Calculations on the (021) surface plane of CoCs2O3 (Cmce) (Cs termination above O (out of CoO), Cs, O, Co (out of CoO), O and 2 O, from the bulk band edges) with HSE06 yield a VBM depth below vacuum of 4.22 eV.
Calculations on Pt migration by the interstitial mechanism in HfZrO4 (Pc) (ordered ferroelectric, charge 0) with r2SCAN yield a migration barrier along [1 0 0] of 0.89 eV, an upper limit on E_mig for (0 1 0) in-plane diffusion of 1.05 eV and a 3D migration energy E_m (upper bound) of 1.95 eV.
With r2SCAN, we obtain for the (100) surface plane of Mo2Ce2C3 (C2/m) (Ce termination above Mo) a WF of 3.27 eV.
With r2SCAN, we obtain for the (0001) surface plane of ZrHfN2 (R-3m) (half a layer of Hf termination above N) a Δz of surface Hf (positive away from the slab center) of -0.23 Å.
With r²SCAN+rVV10, we obtain for Bi2Eu3S4F4 (I4/mmm) an E_form of -2.54 eV per atom.
With r²SCAN with HSE06 band edges, we obtain for F at the O position (F_O) in hexagonal lanthanum sesquioxide (P-3m1) (1a site, fractional coordinates 0, 0, 0, growth limit where the defect forms most readily) (remark: further charges may be stable) a defect formation energy ΔH_D,q (q = +1, E_F = E_V) of -4.04 eV.
Calculations on Fe3CaO5 (Cmcm) with r²SCAN+U yield an energy above the ground-state hull of 0.0 meV/atom and a D_calc of 4.95 g/cm^3.
Calculations on Al at the Ge position (Al_Ge) in α-quartz germanium(IV) oxide with r²SCAN with HSE06 band edges yield a (0/-1) acceptor level above the valence band of 2.25 eV and a (0/-1) acceptor level below the conduction band of 3.21 eV.